First-principles data

- PbNb$_3$S$_6$ in P6$_3$/mcm, r2SCAN structure: PBEsol + Boltzmann transport with a constant relaxation time (remark: the same calculation in r2SCAN missed its lab check on Hall coefficients for a constant mean free path; so anisotropic that a polycrystal's value can lie far from the mean) ordinary R$_H$ (B ∥ a, B → 0, 295 K) 5.83 ×10⁻¹⁰ m³/C, low-field ordinary Hall coeff. (295 K, B ∥ c, n-type negative) 14.7 ×10⁻¹⁰ m³/C, direction-averaged initial slope dρ_H/dB of the ordinary Hall resistivity at 295 K (negative if electron-like) 8.78 ×10⁻¹⁰ m³/C
- aqueous conversion of [WO2(C4H4O6)(OH)]⁻ (octahedral, singlet, ligand bound by 1 alcohol O and 2 carboxyl O, protonated at alcohol O and carboxyl O) to [WO2(C4H4O6)(OH)]⁻ (trigonal bipyramidal, singlet, ligand bound by 1 alcohol O and 1 carboxyl O, protonated at alcohol O and carboxyl O), ligand, in any protonation state: L-tartrate: ωB97M-V/SMD//B3LYP-D4 with 12 explicit outer waters and a learned potential's vibrations (remark: not checked against measurements; unsure by about 10 kJ/mol) ΔG° at 25 °C 2.0 kJ mol⁻¹
- zinc-blende SiGe in F-43m, B on Ge's site next to a vacancy of Si, an ordered alloy, net spin 0 μB at charge +1 and 1 μB at charge 0: DD-r2SCAN (remark: such values missed their lab check) relaxation energy in charge state +1, from the equilibrium geometry of charge state 0 0.11 eV, dimensionless Huang–Rhys coupling constant S for the defect relaxing in charge state +1 from its charge 0 geometry 11, effective vibrational energy ħΩ of the charge +1 state along the +1/0 configuration coordinate 10 meV, relaxation energy in charge state 0, from the equilibrium geometry of charge state +1 0.09 eV, dimensionless Huang–Rhys coupling constant S for the defect relaxing in charge state 0 from its charge +1 geometry 9.5, effective vibrational energy ħΩ of the charge 0 state along the +1/0 configuration coordinate 10 meV
- Al/Ga co-doped ZrO$_2$ (6.25/6.25 cat.%, antipolar o-phase, Pbca) with 3.12% of its O sites vacant for charge balance, stress-free, one quasi-random Zr28Al2Ga2O62 cell: DFT-r2SCAN (remark: not checked against measurements) pseudocubic short-axis length 5.045 Å, intermediate pseudo-cubic cell parameter 5.073 Å, longest cell edge in the pseudocubic setting 5.201 Å